DFT results

At the PBEsol+D3(BJ) level, Mg2CdZnO4 (R3m) shows a hole effective mass (harmonic mean over directions) of 1.141 m0. According to DFT (r2SCAN), LaTeF (P-6m2) has a hole effective mass (harmonic mean over directions) of 0.413 m0 and an E − E(P63/mmc) of -9.36 meV atom⁻¹. At the SG4 level, InAlS2 (C2/c) (remark: doubtful: the gap is so narrow that the bands may be inverted) shows a hole effective mass (harmonic mean over directions) of 0.473 m0. At the DFT (PBEsol) level, barium pyrovanadate (C2/m) shows a hole effective mass (harmonic mean over directions) of 2.725 m0. At the hybrid DFT (HSE06) level, Li2TlAsSe4 (I-42m) (remark: doubtful) shows a hole effective mass (harmonic mean over directions) of 0.460 m0. At the mTASK level, Mg4CdO5 (I4/m) (remark: doubtful) shows a hole effective mass (harmonic mean over directions) of 1.494 m0. According to MGGAC, ScSbO4 (P21/c) has a hole effective mass (harmonic mean over directions) of 1.831 m0. At the DFT (r2SCAN) level, In2Al3P5 (R3m) shows a hole effective mass (harmonic mean over directions) of 0.318 m0. According to DFT (r2SCAN), Li6SbO5I (F-43m) (remark: doubtful) has a hole effective mass (harmonic mean over directions) of 2.788 m0. At the DFT (r2SCAN) level, MgPb2S2Se (Immm) shows a hole effective mass (harmonic mean over directions) of 0.254 m0. According to DFT (PBEsol), InAl3P3Sb (Pmm2) (remark: doubtful) has a hole effective mass (harmonic mean over directions) of 0.253 m0. According to DFT (PBEsol), Ba2CaB2O6 (R-3m) has a hole effective mass (harmonic mean over directions) of 1.500 m0, a Voigt–Reuss–Hill shear modulus of 22.47 GPa, a VRH-averaged elastic modulus E of 62.11 GPa, a C11 of 176.8 GPa and a C12 of 111.8 GPa. At the AM05 level, MgMoO4 (C2/c) shows a hole effective mass (harmonic mean over directions) of 2.839 m0. According to r²SCAN+D3(BJ), NaLiCa2AsP (Pmm2) (1 + 1 superlattice) (remark: doubtful) has a hole effective mass (harmonic mean over directions) of 2.616 m0. At the PBEsol+U level, MgZn2Al2O6 (R3m) shows a hole effective mass (harmonic mean over directions) of 3.338 m0. At the hybrid DFT (HSE06) level, CdP2O6 (P-31m) (remark: doubtful) shows a hole effective mass (harmonic mean over directions) of 1.282 m0. According to r²SCAN+rVV10, Rb2CaThTe4 (P2/m) has a hole effective mass (harmonic mean over directions) of 0.568 m0. At the rVV10 level, CaGeI4 (C2/m) (remark: doubtful) shows a hole effective mass (harmonic mean over directions) of 0.958 m0. According to hybrid DFT (HSE06), Ba2La2O2SeS2 (C2/m) (remark: doubtful) has a hole effective mass (harmonic mean over directions) of 0.821 m0. According to BLYP, BaSrCa2Bi2O (I4mm) has a hole effective mass (harmonic mean over directions) of 0.217 m0, a Voigt–Reuss–Hill shear modulus of 21.94 GPa, a VRH-averaged elastic modulus E of 53.41 GPa, a C11 of 68.33 GPa and a C12 of 26.28 GPa. At the PBEsol+D3 level, CsKIn2Cl6 (R3) shows a hole effective mass (harmonic mean over directions) of 1.165 m0, a C11 of 41.53 GPa, a C12 of 30.48 GPa, a C13 of 20.41 GPa, a C33 of 23.79 GPa and a C44 of -0.65 GPa. At the DFT (LDA) level, InGaAlN3 (P3m1) (remark: doubtful) shows a hole effective mass (harmonic mean over directions) of 0.430 m0. According to DFT (r2SCAN), Cu2ScInS3Te (P1) has a hole effective mass (harmonic mean over directions) of 0.538 m0 and a maximum phonon frequency at Γ (simulation cell) of 355.3 cm-1. At the DFT (r2SCAN) level, ZrHf2S2Se4 (P-3m1) shows a hole effective mass (harmonic mean over directions) of 0.287 m0.